Computed values

1. rocksaline MgMoN2, +4.5% shear strain between [11-20] and [0001]: DD-RSH-CAM strong optical absorption onset E_onset at 10 μm⁻¹ 2.893 eV, R(589 nm) 31.25 %, optical constant n at 589 nm 3.535, extinction coefficient at 589 nm 0.000, optical constant n at 193 nm 3.115, extinction coefficient at 193 nm 1.895
2. rubidium hexafluoroscandate (space group Fm-3m): DD-PBE0 strong optical absorption onset E_onset at 10 μm⁻¹ 12.43 eV, R(589 nm) 2.304 %, optical constant n at 589 nm 1.358, extinction coefficient at 589 nm 0.000, optical constant n at 193 nm 1.397, extinction coefficient at 193 nm 0.000
3. selenious anhydride (space group Pmc21), -1% biaxial strain in the (010) plane: GAM strong optical absorption onset E_onset at 10 μm⁻¹ 4.274 eV, R(589 nm) 13.58 %, optical constant n at 589 nm 2.167, extinction coefficient at 589 nm 0.000, optical constant n at 193 nm 1.911, extinction coefficient at 193 nm 1.405 [expt.: unstrained SeO2 (P42/mbc): refractive index = 1.76 (at 589 nm)]
4. thortveitite-type magnesium diarsenate (space group C2/m), +1% uniaxial strain along [010]: r2SCAN strong optical absorption onset E_onset at 10 μm⁻¹ 5.453 eV, R(589 nm) 7.742 %, optical constant n at 589 nm 1.771, extinction coefficient at 589 nm 0.000, optical constant n at 193 nm 1.995, extinction coefficient at 193 nm 0.410
5. AlSCl (space group R3m), +0.8% uniaxial strain along [11-20]: HSE06+D3 strong optical absorption onset E_onset at 10 μm⁻¹ 6.068 eV, R(589 nm) 10.02 %, optical constant n at 589 nm 1.926, extinction coefficient at 589 nm 0.000, optical constant n at 193 nm 2.705, extinction coefficient at 193 nm 0.285
6. YBiCu2Te4 (space group P2/m): GW (G0W0 from HSE06) strong optical absorption onset E_onset at 10 μm⁻¹ 2.285 eV, R(589 nm) 40.22 %, optical constant n at 589 nm 4.463, extinction coefficient at 589 nm 0.144, optical constant n at 193 nm 1.454, extinction coefficient at 193 nm 1.965
7. SrAg2SnS3Se (space group P1): HSE06 strong optical absorption onset E_onset at 10 μm⁻¹ 2.851 eV, R(589 nm) 21.89 %, optical constant n at 589 nm 2.758, extinction coefficient at 589 nm 0.021, optical constant n at 193 nm 2.326, extinction coefficient at 193 nm 1.699
8. AuRhO2 (space group R-3m): TASK strong optical absorption onset E_onset at 10 μm⁻¹ 1.654 eV, R(589 nm) 39.08 %, optical constant n at 589 nm 3.678, extinction coefficient at 589 nm 1.505, optical constant n at 193 nm 1.675, extinction coefficient at 193 nm 1.176
9. Zn8S5Se2Te (space group P3m1), +1.5% biaxial strain in the (0001) plane: HSE06 strong optical absorption onset E_onset at 10 μm⁻¹ 3.850 eV, R(589 nm) 18.82 %, optical constant n at 589 nm 2.532, extinction coefficient at 589 nm 0.011, optical constant n at 193 nm 3.045, extinction coefficient at 193 nm 1.974
10. LaHfSbO6 (space group P312), +1% biaxial strain in the (11-20) plane: LAK strong optical absorption onset E_onset at 10 μm⁻¹ 5.113 eV, R(589 nm) 10.40 %, optical constant n at 589 nm 1.952, extinction coefficient at 589 nm 0.000, optical constant n at 193 nm 2.325, extinction coefficient at 193 nm 0.483
11. In2CS (space group I-42d), +1.5% uniaxial strain along [110]: PBEsol strong optical absorption onset E_onset at 10 μm⁻¹ 2.236 eV, R(589 nm) 29.64 %, optical constant n at 589 nm 3.337, extinction coefficient at 589 nm 0.404, optical constant n at 193 nm 1.730, extinction coefficient at 193 nm 1.935
12. Bi6O8S (space group R-3): HSE06 strong optical absorption onset E_onset at 10 μm⁻¹ 3.502 eV, R(589 nm) 19.98 %, optical constant n at 589 nm 2.616, extinction coefficient at 589 nm 0.000, optical constant n at 193 nm 2.095, extinction coefficient at 193 nm 1.673
13. Cu2SiSe3 (space group Cc), +1.5% biaxial strain in the (100) plane: PBEsol strong optical absorption onset E_onset at 10 μm⁻¹ 1.136 eV, R(589 nm) 34.32 %, optical constant n at 589 nm 3.464, extinction coefficient at 589 nm 1.081, optical constant n at 193 nm 2.061, extinction coefficient at 193 nm 2.045
14. Rb2Ag2ZrSe4 (space group C222): PBE0 strong optical absorption onset E_onset at 10 μm⁻¹ 4.095 eV, R(589 nm) 14.83 %, optical constant n at 589 nm 2.253, extinction coefficient at 589 nm 0.000, optical constant n at 193 nm 1.926, extinction coefficient at 193 nm 1.273
15. GeGaF5 (space group C2/c): r2SCAN strong optical absorption onset E_onset at 10 μm⁻¹ 4.860 eV, R(589 nm) 5.947 %, optical constant n at 589 nm 1.645, extinction coefficient at 589 nm 0.000, optical constant n at 193 nm 1.611, extinction coefficient at 193 nm 0.291
16. CdHg2Zn3Se6 (space group Pmm2): evGW0@r²SCAN strong optical absorption onset E_onset at 10 μm⁻¹ 2.622 eV, R(589 nm) 22.56 %, optical constant n at 589 nm 2.764, extinction coefficient at 589 nm 0.332, optical constant n at 193 nm 2.378, extinction coefficient at 193 nm 2.131